Computed values

[r2SCAN+rVV10] α-cristobalite SiO2(101) with single silanols (one OH per surface Si) at 4.9 per nm², reaction O-V(NEtMe)3* → O-V(NEtMe)(NMeCHMe)* + HNEtMe (hydrogen transfer between ligands; following O-H* + V(NEtMe)4 → O-V(NEtMe)3* + HNEtMe; the grafted V is bonded to one O of the surface), periodic surface cell, 1.63 nm² (remark: not checked against measurements): activation barrier = 1.69 eV, reverse barrier (from the adsorbed products) = 0.86 eV, overall barrier (largest rise from any state to a later one, desorption included) = 1.76 eV
[r2SCAN+rVV10] otherwise hydrogen-terminated Si(110) surface, reaction SnH3* + H* → SnH2* + H2(g) (elimination from an adsorbed fragment; the group's H leaves with the other site's H) at two bonded surface atoms (Si-SnH3 and Si-H), slab area 1.25 nm² per cell (remark: not checked against measurements): activation barrier = 1.94 eV
[rev-vdW-DF2//r2SCAN+rVV10] bare GaP(110), etch step (*P)2(*PH)GaBr → the surface without it + GaBr(g) (GaBr leaving; once the site has reacted with 1 HBr), 1.25 nm² cell (remark: not checked against measurements; a spin crossing wasn't calculated; a structure isn't fully relaxed; it's only for a move to another site; its electronic state is in doubt; the saddle may be that of another motion): activation barrier = 2.65 eV, reverse barrier (from the adsorbed products) = 1.12 eV
[HSE06-D3(BJ)//r2SCAN+rVV10] β-Si3N4(0001) with NH2 at 6.0 × 10¹⁴ cm⁻² and NH at 6.0 × 10¹⁴ cm⁻², reaction N-H* + N-Si(NH2)3* → (N)2Si(NH2)2* + NH3 (condensation; following N-H* + SiCl4 → N-SiCl3* + HCl and then N-SiCl3* + NH3 → N-SiCl2(NH2)* + HCl and then N-SiCl2(NH2)* + NH3 → N-SiCl(NH2)2* + HCl and then N-SiCl(NH2)2* + NH3 → N-Si(NH2)3* + HCl; the grafted Si is bonded to one NH of the surface), slab area 1.50 nm² per cell (remark: not checked against measurements; a higher saddle may lie on the way): activation barrier = 2.09 eV
[HSE06-D3(BJ)//r2SCAN+rVV10 with a ωB97M-V cluster correction] Si0.5Ge0.5(100)-(2×1) slab with every dimer atom bonded to a single Cl, etch step (*Si)GeCl3 + Cl(g) → *Si• + GeCl4(g) (Cl• breaking the last Ge-Si back bond, from the Ge side; once the site has reacted with 2 Cl2), starting geometry around one Ge atom: Ge-Cl bonds of 2.17, 2.17 and 2.17 Å, Ge-Si bond of 2.52 Å, in a cell of 1.22 nm² (remark: r2SCAN+rVV10 missed its lab check on barriers; includes the strain of a crowded layer; one random arrangement of the alloy; semilocal DFT tends to lower or remove radicals' barriers): activation barrier (from the adsorbed state) = 0.55 eV, overall barrier (largest rise from any state to a later one, desorption included) = 0.55 eV
[rev-vdW-DF2//r2SCAN+rVV10] bare InP(110), reaction ZnEt2 → ZnEt* + Et* (dissociative adsorption), 1.47 nm² cell (remark: r2SCAN+rVV10 missed its lab check on barriers): activation barrier (from the adsorbed state) = 0.25 eV, transition-state energy (relative to the separated reactants) = -0.56 eV, reverse barrier = 0.67 eV, overall barrier (largest rise from any state to a later one) = 0.25 eV
[RPBE//r2SCAN+rVV10] unpassivated Ge(111)-2×2 surface with germanium adatoms, reaction GeH3CH3(g) → GeH2CH3* + H* (dissociative adsorption; GeH2CH3 goes to the Ge rest atom and H to the Ge adatom) at an adatom and the nearest rest atom (bare Ge and bare Ge), periodic surface cell, 1.66 nm² (remark: r2SCAN+rVV10 missed its lab check on barriers; a lower path may exist): activation barrier (from the adsorbed state) = 1.01 eV, transition-state energy (relative to the separated reactants) = 1.19 eV, reverse barrier = 1.49 eV, overall barrier (largest rise from any state to a later one) = 1.19 eV
[ωB97M-V//r2SCAN+rVV10] TiO2(110) (rutile, chlorinated, terminal Cl: 2.6 nm⁻², bridging Cl: 2.6 nm⁻²), etch step *TiCl2 + *O + HF(g) + H2O(g) → *TiCl2-F + *O-H + H2O(g), where F is shared with Ti (HF splitting its H-F bond over TiCl2 and O, with H2O as the proton's relay), site with one Ti having initial d(Ti–O) = 1.83, 1.84, 1.96, 2.01 Å and d(Ti–Cl) = 2.47, 2.50 Å, cell area 1.15 nm² (remark: not checked against measurements; a barrierless path may exist; a higher saddle may lie on the way; includes the strain of a crowded layer; sensitive to the slab's thickness; the barrier may be largely the molecule's release from another site; the saddle covers only a later part of the step): activation barrier (from the adsorbed state) = 1.16 eV, transition-state energy (relative to the separated reactants) = -1.05 eV
[rev-vdW-DF2//r2SCAN+rVV10] hydroxylated α-Al2O3(0001), with 15.3 bridging OH per nm², reaction O-ZrCl3* + H2O → O-ZrCl2(OH)* + HCl (co-reactant's ligand exchange; following O-H* + ZrCl4 → O-ZrCl3* + HCl; the grafted Zr is bonded to one O and two OH of the surface), 1.37 nm² cell (remark: r2SCAN+rVV10 missed its lab check on barriers): activation barrier (from the adsorbed state) = 0.73 eV, transition-state energy (relative to the separated reactants) = -0.01 eV, reverse barrier (from the adsorbed products) = 0.16 eV, overall barrier (largest rise from any state to a later one, desorption included) = 1.11 eV
[RPBE//r2SCAN+rVV10] LiF(100) slab, ligand transfer F* + Ga(CH3)3 → CH3* + GaF(CH3)2, which hands CH3 to a top Li atom (originally bonded to 5 F), 1.18 nm^2 surface supercell (remark: r2SCAN+rVV10 missed its lab check on barriers; no saddle was found; the ligand ends on another atom): activation barrier (from the adsorbed state) = 2.01 eV
[HSE06-D3(BJ)//r2SCAN+rVV10] hydroxylated rutile SnO2 (110) surface with terminal and bridging OH densities of 4.7 and 4.7 nm⁻² respectively, reaction O-Sn(NMe2)3* + O3 → O-Sn(NMe2)2(NMeCH2-OOOH)* (oxidant's insertion; following O-H* + Sn(NMe2)4 → O-Sn(NMe2)3* + HNMe2; the grafted Sn is bonded to one O and one OH of the surface), periodic surface cell, 1.29 nm² (remark: not checked against measurements; its electronic state is in doubt; one determinant describes ozone poorly; sensitive to the slab's thickness; the starting surface has a lower form): activation barrier (from an intermediate) = 0.35 eV, transition-state energy (relative to the separated reactants) = -0.45 eV, reverse barrier = 2.28 eV
[rev-vdW-DF2//r2SCAN+rVV10] a-InGaZnO4 slab with a surface OH concentration of 6.9 per nm², reaction OH* + EtSH → SEt* + H2O (surface group's replacement), slab area 1.16 nm² per cell (remark: not checked against measurements; one patch of a glass that a learned potential made): activation barrier (from the adsorbed state) = 0.26 eV, transition-state energy (relative to the separated reactants) = -0.42 eV, reverse barrier (from the adsorbed products) = 0.42 eV
[r2SCAN+rVV10] amorphous GeO2, reaction Ge-O + CH3OH → Ge-OCH3 + H-O of one molecule with one Ge-O bond, at one 1.77 Å bond picked for a low transition state, with the attacked Ge bonded to 4 O, and the leaving O to 2 Ge at an angle of 124° to the bond (remark: barely checked against measurements; a learned potential made the glass; other bonds change too; probably about 0.2 eV too low, to judge by coupled cluster on molecules; includes the molecule's move from another atom, where it may react more easily): activation barrier (from the molecule's lowest state beside the bond) = 0.80 eV
[ωB97M-V//r2SCAN+rVV10] clean monoclinic ZrO2(-111), reaction ZnEt* → Zn* + Et* (further dissociation; following ZnEt2 → ZnEt* + Et*; the grafted Zn is bonded to one O of the surface), periodic surface cell, 1.33 nm² (remark: not checked against measurements; the saddle may be that of another motion): activation barrier = 2.19 eV, reverse barrier = 0.02 eV, overall barrier (largest rise from any state to a later one) = 2.19 eV
[ωB97M-V//r2SCAN+rVV10] clean GaAs (110), reaction Ga(C2H5)3(g) → Ga(C2H5)2* + C2H5* (dissociative adsorption; Ga(C2H5)2 goes to the As atom and C2H5 to the Ga atom) at two top atoms that face each other across a trough (bare Ga and bare As), periodic surface cell, 1.35 nm² (remark: r2SCAN+rVV10 missed its lab check on barriers): activation barrier (from the adsorbed state) = 0.05 eV, transition-state energy (relative to the separated reactants) = -1.28 eV, reverse barrier = 0.24 eV, overall barrier (largest rise from any state to a later one) = 0.05 eV
[HSE06-D3(BJ)//r2SCAN+rVV10] hydroxylated m-HfO2(-111), OH_t = 2.3 nm⁻² and OH_br = 2.3 nm⁻² (t = terminal, br = bridging), reaction O-H* + InMe3 → O-InMe2* + CH4 (first ligand exchange), periodic surface cell, 1.31 nm² (remark: r2SCAN+rVV10 missed its lab check on barriers): activation barrier (from the adsorbed state) = 0.73 eV, transition-state energy (relative to the separated reactants) = -0.69 eV, reverse barrier (from the adsorbed products) = 1.37 eV, overall barrier (largest rise from any state to a later one, desorption included) = 0.73 eV
[RPBE//r2SCAN+rVV10] hydroxylated hexagonal La2O3(0001), with 10.0 OH per nm², reaction O-H* + O-La(iPrCp)2* → (O)2La(iPrCp)* + iPrCpH (later ligand exchange; following O-H* + La(iPrCp)3 → O-La(iPrCp)2* + iPrCpH; the grafted La is bonded to one O and two OH of the surface), 1.20 nm² cell (remark: r2SCAN+rVV10 missed its lab check on barriers): activation barrier = 0.82 eV, reverse barrier (from the adsorbed products) = 0.15 eV, overall barrier (largest rise from any state to a later one, desorption included) = 0.82 eV
[r2SCAN+rVV10] GaN(10-10) with each surface Ga terminated by one F and each surface N by one H, etch step *GaF + *NH + HCl(g) → *GaF-Cl + *NH-H (HCl splitting its H-Cl bond over GaF and NH), supercell cross-section 0.99 nm² (remark: not checked against measurements): activation barrier (from the adsorbed state) = 1.89 eV, transition-state energy (relative to the separated reactants) = 1.39 eV, reverse barrier = 0.52 eV